Simulation summary

1. Mn2Se3 (R-3m, No. 166): r2SCAN+rVV10 absorption of a small sphere in water (400 to 700 nm) 24 μm²/μm³, absorption of a small sphere in water (700 to 1350 nm) 9.2 μm²/μm³
2. Gd4N2Se3 (C2/m, No. 12): r2SCAN electrons per atom (filled shells, Gd 5d) 1.6, band centre from the valence band top (filled shells, Gd 5d) -2.11 eV, electrons per atom (filled shells, Gd 4f) 7.1, band centre from the valence band top (filled shells, Gd 4f) -3.80 eV, electrons per atom (filled shells, N 2p) 4.0, band centre from the valence band top (filled shells, N 2p) -1.33 eV
3. K3AmSi2O7 (Cmcm, No. 63): HSE06 calculated least direct gap 3.37 eV
4. Ba2Cu7(AsO4)6 (P-1, No. 2): r2SCAN shear modulus 38.6 GPa, Young's modulus 99.9 GPa, Poisson ratio 0.29, density 5.13 g/cm³, hydrostatic bulk modulus 78.4 GPa, universal anisotropy index 0.71
5. NiRuIr2 (P4/mmm): r2SCAN magnetisation 0.16 T, spin polarisation at Fermi level -24 %
6. V5Mo4Mn (P4/mmm, No. 123): r2SCAN resistivity times mean free path along worst axis 15.8 ×10⁻¹⁶ Ω m², spin polarisation of current -14 %
7. LaRhPdIn (P-3m1): r2SCAN reflectance (450 nm) 48 %, reflectance (550 nm) 48 %, reflectance (633 nm) 53 %, reflectance (650 nm) 54 %
8. La4ZnSi3 (Pmm2, No. 25): r2SCAN electrons per atom (filled shells, La 5d) 2.3, band centre from the Fermi level (filled shells, La 5d) -1.70 eV, electrons per atom (filled shells, La 4f) 0.1, band centre from the Fermi level (filled shells, La 4f) -1.41 eV, electrons per atom (filled shells, Zn 3d) 9.9, band centre from the Fermi level (filled shells, Zn 3d) -7.17 eV
9. TaFe5 (F-43m): r2SCAN mean Bader basin volume (Ta) 14.8 Å³, mean Bader basin volume (Fe) 12.4 Å³
10. Ra3NCl3 (C2/m): r2SCAN+rVV10 field gradient Vzz (N) 1.51 ×10²¹ V/m², field gradient's asymmetry (N) 0.22, quadrupole coupling size (N) 0.748 MHz, highest NQR line (N) 0.601 MHz
11. Sc3O2F5 (Pnma, No. 62): r2SCAN mean electron effective mass 5.70 electron masses
12. RaPaO2N (P4/mmm): r2SCAN shifted to the HSE06 gap + spin-orbit coupling refractive index at long wavelengths 2.22, electronic permittivity 4.94, refractive index at 589 nm 2.29, birefringence at long wavelengths 0.270, birefringence at 589 nm 0.307, Abbe number 24
13. C14H18N4O2 (P-1, No. 2): r2SCAN+rVV10 electron density of states mass 15 m_e, effective density of conduction states at 300 K 1.4e+21 per cm³, distance to the next conduction band 0.00 eV, hole mass 10 m_e, hole density of states mass 8.8 m_e, effective density of valence states at 300 K 6.5e+20 per cm³
14. C3H9Cl4SSb (C2/c, No. 15): r2SCAN + spin-orbit coupling valence spin splitting 0.00 meV, valence spin splitting coefficient α 0.00 eV Å, conduction spin splitting 0.00 meV, conduction spin splitting coefficient α 0.00 eV Å
15. Y4SnTe2Se (P2/m): r2SCAN+rVV10 field gradient Vzz (Sn) 0.81 ×10²¹ V/m², field gradient's asymmetry (Sn) 0.70, field gradient Vzz (Se) -2.57 ×10²¹ V/m², field gradient's asymmetry (Se) 0.08
16. Sc3RuGe3 (C2/m, No. 12): r2SCAN field gradient Vzz (Ru) -3.39 ×10²¹ V/m², field gradient's asymmetry (Ru) 0.80, quadrupole coupling size (Ru) 37.7 MHz, highest NQR line (Ru) 10.3 MHz